Formula; System; Functional; Remark; Result
intermediate in the aqueous cleavage of the In-Sb bond of InCl2(H2O)-SbH2 (a cluster model of InSb) by acid hydrolysis with H3O⁺; "3 further explicit waters, etchant at 1 mol/L, hydrolysis; at this point: with the bond whole and no new group other than water on the metal"; ωB97M-V/SMD//B3LYP-D4; -; "Wiberg bond order between the central In and the leaving Sb 0.58; intrinsic atomic orbital partial charge on the central indium atom 1.17 e; charge of the departing Sb atom in the intrinsic atomic orbital basis 0.58 e"
the first transition state in the aqueous cleavage of the In-Sb bond of In(OH)2(H2O)-SbH2 (a cluster model of InSb) by water; "3 further explicit waters, in pure water, hydrolysis; at this point: 2 H transfers"; ωB97M-V/SMD//B3LYP-D4; -; "Wiberg bond order between the central In and the leaving Sb 0.76; intrinsic atomic orbital partial charge on the central indium atom 1.36 e; charge of the departing Sb atom in the intrinsic atomic orbital basis 0.35 e"
third TS of the aqueous InCl2(H2O)-SbH2 + H3PO4 reaction (In-Sb bond-breaking pathway, cluster model of InSb); "3 further explicit waters, etchant at 1 mol/L, a path on which the metal first binds the new group; at this point: In-Sb breaks"; ωB97M-V/SMD//B3LYP-D4; -; "Wiberg bond order between the central In and the leaving Sb 0.10; intrinsic atomic orbital partial charge on the central indium atom 1.31 e; charge of the departing Sb atom in the intrinsic atomic orbital basis 0.37 e"
1st TS of In-Sb scission in InSb wet etching (etchant HCl, water solvent, cluster model In(OH)2(H2O)-SbH2); "3 further explicit waters, etchant at 1 mol/L, its parts already together, a path on which the metal first binds the new group; at this point: In-Cl forms"; ωB97M-V/SMD//B3LYP-D4; -; "Wiberg bond order between the central In and the leaving Sb 1.02; intrinsic atomic orbital partial charge on the central indium atom 1.14 e; charge of the departing Sb atom in the intrinsic atomic orbital basis 0.17 e; Wiberg index of the developing In···Cl bond 0.27"
third transition state in the aqueous oxidation of the In-Sb bond of InCl2(H2O)-SbH2 (a cluster model of InSb) by H2O2; "3 further explicit waters, etchant at 1 mol/L, multistep oxidation; at this point: In-Sb breaks"; ωB97M-V/SMD//B3LYP-D4; the vibrations don't confirm a saddle; "Wiberg bond order between the central In and the leaving Sb 0.18; intrinsic atomic orbital partial charge on the central indium atom 1.29 e; charge of the departing Sb atom in the intrinsic atomic orbital basis 0.86 e"